a-InGaZnO (In:Ga:Zn = 1:1:2), O atom (bonded to 1 In, 1 Ga and 2 Zn; to 1 Ga and 3 Zn without the defect; 3.28 Å from the defect) at an O vacancy holding one H (charge +1; as H on metal; the missing O was bonded to 1 In, 1 Ga and 2 Zn; nearest metals Zn at 1.6 Å, In at 2.0 Å, Ga at 2.5 Å, Zn at 3.1 Å and Zn at 3.3 Å) | LAK on r2SCAN geometries (remark: such values missed their lab check; a learned potential made the glass; includes a lasting rearrangement of the glass) | quadrupole coupling C_Q of ¹⁷O -2.74 MHz
indium gallium oxide (amorphous, 3 In per 1 Ga), O atom (bonded to 3 In; 3.41 Å from the defect) at an O vacancy (charge +2; the missing O was bonded to 3 In and 1 Ga; nearest metals Ga at 1.9 Å, In at 2.3 Å, In at 2.5 Å, In at 2.5 Å and In at 3.4 Å) | r2SCAN (remark: such values missed their lab check; a learned potential made the glass; includes a lasting rearrangement of the glass) | quadrupole coupling C_Q of ¹⁷O 6.16 MHz | field-gradient asymmetry η 0.40
amorphous InGaZnO4, O atom (bonded to 2 In and 2 Zn; 3.78 Å from the defect) at interstitial H (charge -1; as H on metal; nearest metals Ga at 1.6 Å, Zn at 1.8 Å, Zn at 2.9 Å, Zn at 3.2 Å and Zn at 3.3 Å) | HSE06 on r2SCAN geometries (remark: such values missed their lab check; a learned potential made the glass; the structure isn't a minimum in HSE06; usually not the lowest form at this charge; the sign means little, as η is near 1) | quadrupole coupling C_Q of ¹⁷O 2.03 MHz
indium zinc oxide (amorphous, 1 In per 2 Zn), O atom (bonded to 2 In and 2 Zn at 1.95 to 2.23 Å), defect-free quenched configuration #2 | LAK on r2SCAN geometries (remark: such values missed their lab check; a learned potential made the glass) | quadrupole coupling C_Q of ¹⁷O 2.61 MHz
a-InGaZnO (In:Ga:Zn = 1:3:6), O atom (bonded to 2 Ga and 1 Zn at 1.78 to 2.16 Å), defect-free quenched configuration #2 | r2SCAN (remark: such values missed their lab check; a learned potential made the glass; the sign means little, as η is near 1) | quadrupole coupling C_Q of ¹⁷O 4.66 MHz | field-gradient asymmetry η 0.93
amorphous In-Ga-Zn oxide (In:Ga:Zn = 4:2:3), O atom (bonded to 1 In and 2 Ga at 1.86 to 2.17 Å), defect-free, quenched sample 2 | r2SCAN with semicore states (remark: such values missed their lab check; a learned potential made the glass) | quadrupole coupling C_Q of ¹⁷O 4.57 MHz
indium gallium oxide (amorphous, 1 In per 2 Ga), O atom (bonded to 1 In and 2 Ga; 3.37 Å from the defect) at an O vacancy holding two H (charge 0; as two H on metals; the missing O was bonded to 1 In and 2 Ga; nearest metals Ga at 1.9 Å, In at 2.4 Å, In at 3.1 Å, Ga at 3.3 Å and Ga at 3.4 Å) | r2SCAN (remark: such values missed their lab check; a learned potential made the glass; includes a lasting rearrangement of the glass) | quadrupole coupling C_Q of ¹⁷O -4.26 MHz | field-gradient asymmetry η 0.74
amorphous In-Ga oxide (In:Ga = 1:1), O atom (bonded to 2 In and 1 Ga; 3.50 Å from the defect) at an O vacancy (charge 0; the missing O was bonded to 3 In; nearest metals In at 1.7 Å, In at 1.9 Å, In at 2.6 Å, Ga at 3.4 Å and Ga at 3.5 Å) | HSE06 on r2SCAN geometries (remark: such values missed their lab check; a learned potential made the glass) | quadrupole coupling C_Q of ¹⁷O 4.67 MHz
indium zinc oxide (amorphous, 1 In per 3 Zn), O atom (bonded to 2 In and 2 Zn; 2.66 Å from the defect) at interstitial H (charge +1; as a hydroxyl; nearest metals Zn at 2.3 Å, In at 2.5 Å, Zn at 2.7 Å, Zn at 2.7 Å and Zn at 2.8 Å) | r2SCAN (remark: such values missed their lab check; a learned potential made the glass; includes a lasting rearrangement of the glass) | quadrupole coupling C_Q of ¹⁷O 1.80 MHz | field-gradient asymmetry η 0.29
amorphous In-Ga-Zn oxide (In:Ga:Zn = 3:1:1), O atom (bonded to 3 In and 1 Zn at 2.00 to 2.53 Å), defect-free, quenched sample 4 | LAK on r2SCAN geometries (remark: such values missed their lab check; a learned potential made the glass) | quadrupole coupling C_Q of ¹⁷O -2.08 MHz
a-InGaZnO (In:Ga:Zn = 10:1:1), O atom (bonded to 4 In at 2.09 to 2.45 Å), defect-free quenched configuration #2 | r2SCAN with semicore states (remark: such values missed their lab check; a learned potential made the glass) | quadrupole coupling C_Q of ¹⁷O -1.39 MHz
a-InGaZnO (In:Ga:Zn = 1:1:4), O atom (bonded to 2 In, 1 Ga and 1 Zn; 3.07 Å from the defect) at interstitial H (charge -1; as a hydroxyl; nearest metals Ga at 2.5 Å, Zn at 2.7 Å, In at 2.8 Å, Ga at 3.4 Å and Zn at 3.6 Å) | r2SCAN (remark: such values missed their lab check; a learned potential made the glass; metals trap two of the electrons, and in HSE06 such forms are almost never as stable as charge +1; includes a lasting rearrangement of the glass; the sign means little, as η is near 1) | quadrupole coupling C_Q of ¹⁷O 3.28 MHz | field-gradient asymmetry η 0.92